Simulation summary

[r²SCAN] Al at the Σ13 (431)[-111] symmetric tilt grain boundary in bcc Mo, most stable site, one solute atom per 1.01 nm²: shortest Al-Mo distance from the solute = 2.53 Å, Bader charge of the Al solute = 1.02 e, Voronoi volume of the Al solute = 15.5 Å³